First-principles data

- IGZO (InGaZnO4) in P2/m, monoclinic, Al_Zn–V_Zn, ordered cation arrangement, net magnetization 1 μB (q = 0), 0 μB (q = -1): hybrid DFT (HSE06) (remark: one charge is never the lowest (negative U); the carrier changes its orbital on the way; from an extrapolated curve; such barriers missed their lab check, and real ones can be far lower) classical barrier for hole capture at charge state -1 (configuration-coordinate diagram) 0.01 eV
- bixbyite yttria, Ni_Y, yttrium site having 6 oxygen neighbours, mean distance 2.28 Å, excess of spin-up over spin-down worth 0 μB at charge +1 and 1 μB at charge 0: DFT (r2SCAN) (remark: a lower electronic state was found; from an extrapolated curve; such barriers missed their lab check, and real ones can be far lower) classical electron capture barrier at charge +1 from the configuration coordinate diagram 2.13 eV
- wurtzite gallium(III) nitride, Ca_Ga–V_Ga, overall spin moment 1 μB when the defect charge is -1, 2 μB when it is -2, metastable arrangement when it is -2: DD-r2SCAN (remark: one charge is never the lowest (negative U); the pair isn't bound at some charges; such barriers missed their lab check, and real ones can be far lower) classical electron capture barrier at charge -1 from the configuration coordinate diagram 0.10 eV
- C in Fd-3m, N on C's site, net spin 0 μB at charge +1 and 1 μB at charge 0: DFT (r2SCAN) (remark: the carrier changes its orbital on the way; from an extrapolated curve; such barriers missed their lab check, and real ones can be far lower) classical electron capture barrier at charge +1 from the configuration coordinate diagram 0.00 eV